DFT results

Within r2SCAN, oxygen interstitial (O_i) in amorphous In-Zn oxide with In:Zn = 5:1 (where, in charge state 0, a peroxide bond joins an O lying 2.26 and 2.33 Å from two In atoms to an O lying 2.06 Å from Zn and 2.29 and 2.36 Å from two In atoms) (remark: a learned potential made the glass; not checked against measurements, and a related check on crystals missed; a single hole may be bound too weakly; one site in one model) is found to have an acceptor level (-/0) below E_c of 0.13 eV, a double acceptor level (2-/-) below E_c of 0.36 eV, an acceptor level (-/0) above E_v of 0.57 eV and a double acceptor level (2-/-) above E_v of 0.34 eV.

Within HSE06 (relaxed in HSE06), chlorine incorporated in place of oxygen in an amorphous In-Zn-O network (In-to-Zn ratio of 1 to 2) (O site, d(O–Zn) = 1.92, 1.99, 2.08 Å and d(O–In) = 2.10 Å in the defect-free cell) (remark: a learned potential made the glass; not checked against measurements; one site in one model; the ion has left its site, so it's more like an interstitial near a neutral vacancy; in a larger cell the conduction band may take its electrons) is found to have a transition level (-/+) below E_c of -1.48 eV.

Within r2SCAN, fluorine substituting for oxygen in amorphous InGaZnO4 generated with a cooling rate of 270 K/ps (O site, original bond lengths Ga–O 1.84 Å, Zn–O 1.98 and 2.15 Å, In–O 2.20 Å) (remark: a learned potential made the glass; not checked against measurements; one site in one model) is found to have a transition level (-/+) below E_c of -0.61 eV.

Within HSE06 (relaxed in HSE06), interstitial O in amorphous Ga-Zn oxide (Ga:Zn = 1:1) (at a site where it rests at charge 0 as a peroxide ion, with O bonded to Zn at 1.96 Å, Zn at 1.98 Å, and O bonded to Ga at 1.91 Å, Zn at 2.17 Å) (remark: a learned potential made the glass; not checked against measurements, and a related check on crystals missed; the RPA puts such levels lower in energy; one site in one model) is found to have a transition level (2-/0) below E_c of 1.31 eV.

Within HISS, substitutional Cl at the O site in a-InGaZnO with In:Ga:Zn = 3:2:1 (O site originally coordinated by Zn (2.01 Å) and two In (2.04 and 2.10 Å)) (remark: a learned potential made the glass; not checked against measurements; one site in one model; the ion has left its site, so it's more like an interstitial near a neutral vacancy) is found to have a transition level (-/+) below E_c of -0.53 eV.

a peroxide defect formed by hole self-trapping (charge state +2) in amorphous In-Ga-Zn-O (In:Ga:Zn = 2:1:1) (residing within a few Å of an O atom with states at the top of the valence band, original first shell: 1 Ga at 1.88 Å, 2 Zn at 1.88 and 1.91 Å) was studied in HSE06 (remark: a learned potential made the glass; not checked against measurements, and a related check on crystals missed; one site in one model), where its transition level (0/2+) below E_c equals 1.58 eV and its transition level (0/2+) above E_v equals 0.76 eV.

F on O's site in amorphous In-Ga-Zn oxide (In:Ga:Zn = 5:1:3) (mean over 3 sites with 3 In + 1 Zn around the replaced O) was studied in HSE06 (remark: a learned potential made the glass; not checked against measurements; some sites trap no further electrons; some of its traps are shallow in r2SCAN, and may ionise in a larger cell), where its transition level (-/+) below E_c equals -0.92 eV.

Within HSE06 (relaxed in HSE06), oxygen vacancy in amorphous In–Ga–O (In:Ga = 1:1) (N = 180 atoms, sample 5) (remark: a learned potential made the glass; not checked against measurements; the RPA puts such levels lower in energy) is found to have a CTL (+2/0) depth from the CBM, most stable site at each charge of -0.18 eV.

Within HSE06, substitutional N at the O site in a-InGaZnO with In:Ga:Zn = 1:1:4 (fourfold O site in the pristine host, with Ga at 1.84 Å, Zn at 1.99 and 2.25 Å, and In at 2.18 Å) (remark: a learned potential made the glass; not checked against measurements, and a related check on crystals missed; the RPA puts such levels lower in energy; one site in one model) is found to have a transition level (-/+) below E_c of 1.14 eV.

Within HSE06, O-vacancy defect in a-In-Ga-Zn-O of metal composition In:Ga:Zn = 3:1:1 (atomic) (mean of 3 O sites, each with 2 In + 1 Zn nearest neighbours) (remark: a learned potential made the glass; not checked against measurements; the RPA puts such levels lower in energy; leaves out sites that trap nothing; some of its traps are shallow in r2SCAN, and may ionise in a larger cell) is found to have a transition level (0/2+) below E_c of -0.37 eV.

Within r2SCAN, oxygen vacancy in amorphous In–Ga–O (In:Ga = 2:1) (avg. over sites) (remark: a learned potential made the glass; not checked against measurements; the RPA puts such levels lower in energy; leaves out sites that trap nothing, so probably too deep for the whole film; some of its traps are shallow in r2SCAN, and may ionise in a larger cell) is found to have a transition level (0/2+) below E_c of -0.60 eV, an energy separation E_C − E_T for the +2/0 transition, each charge state having made any downhill hop of -0.76 eV and a trap depth of ε(+2/0) below the CBM, no hop between the two charge states of -0.41 eV.

Within HSE06, interstitial molecular O2 in amorphous indium zinc oxide (In:Zn = 1:1) (at a void-edge site hosting molecular O2 (S = 1) at q = 0, neither O coordinated to a metal) (remark: a learned potential made the glass; not checked against measurements, and a related check on crystals missed; one site in one model) is found to have a transition level (2-/0) below E_c of 1.01 eV, an acceptor level (-/0) below E_c of 2.07 eV and a double acceptor level (2-/-) below E_c of -0.05 eV.